Relaxed structures from a DFT study of the reaction RuF5* → RuF4* + F* on Ru/Si-terminated CsCl-type RuSi(110) precovered with 3.1 N(CH3)2 per nm²

They can include metastable forms and reference structures, such as a clean host or a free molecule. Learned potentials proposed many of the starting structures, and made any amorphous part.

A slab (C6H18N3Ru32Si32), relaxed in rev-vdW-DF2 with the first 32 atoms held:
91
Lattice="10.1525 0 0 -3.3842 9.5719 0 0 0 22.5" pbc="T T F"
Ru 0.846 1.196 6
Si 3.384 1.196 6
Ru 5.922 1.196 6
Si 8.46 1.196 6
Si 0 3.59 6
Ru 2.538 3.59 6
Si 5.076 3.59 6
Ru 7.614 3.59 6
Ru -0.846 5.982 6
Si 1.692 5.982 6
Ru 4.23 5.982 6
Si 6.768 5.982 6
Si -1.692 8.375 6
Ru 0.846 8.375 6
Si 3.384 8.375 6
Ru 5.922 8.375 6
Si 0 0 8.072
Ru 2.538 0 8.072
Si 5.076 0 8.072
Ru 7.614 0 8.072
Ru -0.846 2.393 8.072
Si 1.692 2.393 8.072
Ru 4.23 2.393 8.072
Si 6.768 2.393 8.072
Si -1.692 4.786 8.072
Ru 0.846 4.786 8.072
Si 3.384 4.786 8.072
Ru 5.922 4.786 8.072
Ru -2.538 7.179 8.072
Si 0 7.179 8.072
Ru 2.538 7.179 8.072
Si 5.076 7.179 8.072
Ru 7.627 3.605 10.043
Ru 0.835 1.178 10.103
Ru 5.905 1.228 10.104
Ru 2.551 3.55 10.079
Ru -0.852 6.008 10.092
Ru 4.199 5.986 10.127
Ru 5.949 8.347 10.094
Ru 0.889 8.374 10.07
Si 3.399 1.228 10.19
Si 8.439 1.197 10.174
Si -0.005 3.558 10.156
Si 5.076 3.59 10.21
Si 1.682 5.973 10.206
Si 6.785 5.99 10.173
Si -1.661 8.376 10.178
Si 3.367 8.354 10.198
Ru 2.598 0.026 12.101
Ru 9.237 2.352 12.138
Ru 0.79 4.727 12.095
Si 8.44 4.73 12.119
Ru 5.967 4.816 12.113
Si 5.108 7.211 12.135
Si 1.688 9.535 12.123
Ru 4.208 9.561 12.109
Si 10.121 0.038 12.247
Ru 4.224 2.525 12.245
Ru 2.403 7.119 12.24
Ru -2.512 7.291 12.194
Si 1.658 2.38 12.268
Si 6.717 2.256 12.635
Si 3.411 4.858 12.556
Si -0.071 7.061 12.572
N 5.597 2.354 14.132
N 3.038 5.89 14.106
N -1.193 7.168 14.09
H -0.817 9.284 14.226
H 5.911 4.464 14.288
H 1.166 4.883 14.339
H 4.956 6.744 14.507
H 5.46 0.271 14.55
H -1.395 5.101 14.564
C 5.701 3.581 14.931
C 1.929 5.409 14.945
C -1.125 8.421 14.86
C -1.497 6.087 15.037
C 4.001 6.54 15.01
C 5.413 1.238 15.069
H -2.106 8.668 15.299
H 7.621 6.192 15.409
H 3.591 7.5 15.368
H 4.756 3.772 15.467
H 1.44 6.258 15.454
H 4.433 1.326 15.569
H 6.526 3.499 15.667
H 2.3 4.699 15.71
H -0.372 8.334 15.67
H 6.21 1.249 15.838
H 4.201 5.897 15.888
H -0.811 6.129 15.904
